{"formula": "bare RuAl(110)", "case": "intact adsorbed acetone, coverage 1.00 per nm²", "xc": "r2SCAN on r2SCAN+rVV10 geometries", "adsorbate-modified work function [eV]": 4.10}
{"formula": "adsorbate-free Si(001)-(2×1) strained biaxially by +3.0% in the surface plane", "case": "reaction SiH2Cl2(g) → SiH2Cl* + Cl* (dissociative adsorption; the two halves go to facing atoms of two dimer rows) at whichever two nearby dimer atoms give the lowest path (bare Si and bare Si), surface cell area 2.51 nm²", "xc": "HSE06-D3(BJ)//r2SCAN+rVV10", "remark": "not checked against measurements; a bare dimer is flat rather than buckled in some state; its electronic state is in doubt; on this stretched face a flat dimer may be lower", "reaction energy ΔE, separated reactants → product [eV]": -2.34}
{"formula": "polar Pca2₁ phase of ZrO2 with 3.12 cat.% Ba and compensating vacancies on 1.56% of O sites", "case": "(001)-oriented film, ε = +2% (biaxial), one Zr31BaO63 special quasirandom structure, monodomain, x1 along the long cell axis, x3 along P referenced to fluorite", "xc": "LDA", "remark": "not checked against measurements", "elastic stiffness constant C44 [GPa]": 79, "elastic stiffness constant C55 [GPa]": 73, "elastic stiffness constant C66 [GPa]": 98}
{"formula": "Ti on W's site beside an adatom of H in free-standing monolayer 2H-WSe2", "xc": "rev-vdW-DF2", "remark": "the same atoms are lower as another defect; not checked against measurements", "binding energy (positive means attraction) for neutral pair from neutral constituents [eV]": 1.46}